| Crystal | Space group | Theory | Remark | Result |
|---|---|---|---|---|
| Zn₉InC₁₀N₂₀ (11̄0) surface | No. 1 | r2SCAN meta-GGA | may be polar | E_surf 0.42 J m⁻² |
| InLiN | No. 164 | r2SCAN meta-GGA | - | bulk modulus B0 93 GPa |
| Ba6Pd5 | R-3 | r2SCAN meta-GGA | - | formation energy per atom -0.48 eV per atom |
| Ga₂₄Th₁₀RbCs₄ | No. 51 | r²SCAN+rVV10 | - | cell volume per atom 28.9 Å³/atom |
| Sb₅Se₅S₂ | No. 12 | r²SCAN+rVV10 | with most of the surface rearranged | elongation of the equilibrium morphology 1.11; degree of flatness of the equilibrium particle shape 1.08; average surface energy γ_avg of the Wulff particle 0.23 J m⁻²; formation energy E_f of 5 nm NPs -0.152 eV per atom |
| Ba3PtZrSe3S3 | Cc | HSE06 hybrid DFT | - | calculated lowest direct bandgap 2.42 eV |
| Lu₂Ca₃Ge₅ (101) surface | No. 62 | r2SCAN meta-GGA | - | E_surf 0.97 J m⁻² |
| GdCuHg7Cd3Te4Se8 | P1 | r²SCAN+rVV10 | - | calculated electronic band gap 0.17 eV |